Within HSE06 on r2SCAN geometries, Ga:CdS in the wurtzite (P6₃mc) phase at [Ga] = 1.2×10²¹ cm⁻³ (6.25% of the Cd sites) (periodically repeated neutral impurity, at the pure host's r2SCAN+rVV10 lattice constants, SOC not included) (remark: this method missed its lab check) is found to have a rigid-band optical mass m*$_{opt}$ along c of the undoped crystal at matched electron density of 0.460 m₀ and a basal-plane (⊥ c) electron conductivity mass of the pristine host under equivalent rigid-band n-type doping of 0.493 m₀.

Within LAK on r2SCAN geometries, InGaZnO$_4$ (space group R3m) with 6.25% B substitution on the Zn sublattice (7.7×10²⁰ cm⁻³) (host crystal with unmixed Ga and Zn layers at its undoped r2SCAN lattice constants, regularly spaced neutral dopants on sites with mirror symmetry only, without spin-orbit effects) (remark: the same calculation in HSE06 missed its lab check; another form is close in energy, and other methods may prefer it) is found to have a rigid-band optical mass m*$_{opt}$ along c of the undoped crystal at matched electron density of 0.400 m₀ and a basal-plane (⊥ c) electron conductivity mass of the pristine host under equivalent rigid-band n-type doping of 0.391 m₀.

rutile GeO$_2$ (P42/mnm) doped with Cl on 2.08% of the O sites (1.5×10²¹ cm⁻³) (periodic neutral impurities, r2SCAN lattice of the undoped host, spin-orbit coupling neglected) was studied in HSE06 on r2SCAN geometries (remark: this method missed its lab check), where its rigid-band optical mass m*$_{opt}$ along c of the undoped crystal at matched electron density equals 0.408 m₀ and its basal-plane (⊥ c) electron conductivity mass of the pristine host under equivalent rigid-band n-type doping equals 0.510 m₀.

Ta-substituted α-Ga$_2$O$_3$ (R-3c) ([Ta] = 2.6×10²¹ cm⁻³, 6.25% of Ga sites) (periodic neutral impurities, r2SCAN lattice of the undoped host, spin-orbit coupling neglected) was studied in TASK on r2SCAN geometries (remark: the same calculation in HSE06 missed its lab check; dopant states pin the Fermi level, so the carrier count is an estimate), where its rigid-band optical mass m*$_{opt}$ along c of the undoped crystal at matched electron density equals 0.349 m₀ and its basal-plane (⊥ c) electron conductivity mass of the pristine host under equivalent rigid-band n-type doping equals 0.335 m₀.

Within LAK on r2SCAN geometries, fluorine-doped Zn$_2$SnO$_4$ (P$_{4122}$) (F on 1.56% of O sites, 7.7 × 10²⁰ F atoms per cm³) (supercell with periodic neutral dopants, first shell 3 Zn and 1 Sn, lattice vectors of the undoped host (r2SCAN), local symmetry 1, scalar-relativistic (no SOC)) (remark: the same calculation in HSE06 missed its lab check; another form is close in energy, and other methods may prefer it) is found to have a rigid-band optical mass m*$_{opt}$ along c of the undoped crystal at matched electron density of 0.403 m₀ and a basal-plane (⊥ c) electron conductivity mass of the pristine host under equivalent rigid-band n-type doping of 0.398 m₀.